Formula & Space group & System & Method & Remark & Result \\
\hline
In interstitial in hydrogenated amorphous silicon carbonitride (a-SiCN:H, 39 at.% H) & - & E_F at midgap & HSE06 on r²SCAN geometries & not checked against measurements; the glass is a bond-switching model & lowest-energy charge state 1 e \\
excess Mo atom in non-crystalline HfSiO4 & - & E_F at midgap & r²SCAN & not checked against measurements; a learned potential made the glass; a higher charge may be more stable & lowest-energy charge state 2 e \\
Ge & Fd-3m & Sb on Ge's site at the perfect screw dislocation, Burgers vector 1/2⟨110⟩, line along ⟨110⟩, core structure: glide set, reconstructed with a double period, one defect per 16.1 Å of line & HSE06 on r²SCAN geometries & not checked against measurements; an electronic state is unsure & stable q (core site, E_F 48% of the way from VBM to CBM) 1 e; stable q (bulk site, E_F 48% of the way from VBM to CBM) 1 e \\
interstitial Li atom in porous organosilicate glass (SiCOH) with two methyls per three Si atoms & - & E_F at midgap & DD-PBE0 on r²SCAN geometries & not checked against measurements; the glass is a bond-switching model & lowest-energy charge state 1 e \\
GaAs (gallium arsenide) & F-43m & Ga-on-As substitution in the Ga core of the 90° partial dislocation (Shockley type), Burgers vector 1/6⟨112⟩, line along ⟨110⟩, glide plane (111), core structure: glide set, with the double-period reconstruction, one defect per 16.0 Å of line & HSE06 on r²SCAN geometries & not checked against measurements & most stable charge state at the dislocation core with the Fermi level at mid-gap 0.00 e; lowest-formation-energy charge state in the bulk crystal, E_F at midgap -1 e; +2/0 charge-state transition energy at the dislocation core, referenced to the bulk valence band edge 0.54 eV; +1/0 charge-state transition energy in the bulk crystal, away from the dislocation, referenced to the bulk valence band edge 0.13 eV; 0/-1 charge-state transition energy in the bulk crystal, away from the dislocation, referenced to the bulk valence band edge 0.33 eV; -1/-2 charge-state transition energy in the bulk crystal, away from the dislocation, referenced to the bulk valence band edge 0.73 eV \\
single Li impurity in carbon-doped silicon oxide (SiCOH) with 25% CH2 bridging & - & E_F at midgap & HSE06 on r²SCAN geometries & not checked against measurements; the glass is a bond-switching model & lowest-energy charge state 1 e \\
extra Cu atom in low-density amorphous SiO2 & - & E_F at midgap & HSE06 on r²SCAN geometries & not checked against measurements; the glass is a bond-switching model & lowest-energy charge state 1 e \\
Si (silicon) & Fd-3m & Al_Si at a Lomer edge dislocation, Burgers vector 1/2⟨110⟩, line along ⟨110⟩, glide plane (001), core structure: 5/7 ring, one defect per 15.4 Å of line & HSE06 on r²SCAN geometries & not checked against measurements; the crystal between the cell's cores is strongly sheared & most stable charge state at the dislocation core with the Fermi level at mid-gap -1 e; lowest-formation-energy charge state in the bulk crystal, E_F at midgap -1 e \\
an extra K atom in organosilicate glass (SiCOH) with two methyl groups to three Si & - & Fermi level at mid-gap & PBEsol on r²SCAN geometries & not checked against measurements; the glass is a bond-switching model & lowest-energy charge state 1 e \\
excess Cu atom in non-crystalline GeS2 & - & E_F at midgap & DD-PBE0 on r²SCAN geometries & not checked against measurements; a learned potential made the glass; no lower charge was tried; the guest binds to a flaw of the glass in some cells & lowest-energy charge state -1 e \\
excess Ir atom in non-crystalline HfSiO4 & - & E_F at midgap & HSE06 on r²SCAN geometries & not checked against measurements; a learned potential made the glass & lowest-energy charge state 1 e \\
excess Rb atom in non-crystalline SiO2 & - & E_F at midgap & HSE06 on r²SCAN geometries & not checked against measurements; a learned potential made the glass & lowest-energy charge state 1 e \\
excess Al atom in non-crystalline In2O3 & - & E_F at midgap & r²SCAN+rVV10 on r²SCAN geometries & not checked against measurements; a learned potential made the glass & lowest-energy charge state 3 e \\
excess Na atom in non-crystalline Ga2O3 & - & E_F at midgap & DD-PBE0 on r²SCAN geometries & not checked against measurements; a learned potential made the glass & lowest-energy charge state 1 e \\
SiC (silicon carbide) & P63mc & Ni interstitial at the Si-core 30° basal Shockley partial dislocation, 4H polytype, Burgers vector 1/3⟨1-100⟩, line along ⟨11-20⟩, glide plane (0001), core structure: glide set, with its core atoms paired along the line, one defect per 12.3 Å of line & HSE06 on r²SCAN geometries & not checked against measurements & most stable charge state at the dislocation core with the Fermi level at mid-gap 1 e; lowest-formation-energy charge state in the bulk crystal, E_F at midgap 0.00 e; +1/0 charge-state transition energy at the dislocation core, referenced to the bulk valence band edge 1.77 eV; +2/+1 charge-state transition energy in the bulk crystal, away from the dislocation, referenced to the bulk valence band edge 0.38 eV; +1/0 charge-state transition energy in the bulk crystal, away from the dislocation, referenced to the bulk valence band edge 0.70 eV \\
excess Ir atom in non-crystalline Si3N4 & - & E_F at midgap & HSE06 on r²SCAN geometries & not checked against measurements; a learned potential made the glass; no lower charge was tried; the guest binds to a flaw of the glass in some cells & lowest-energy charge state -1 e \\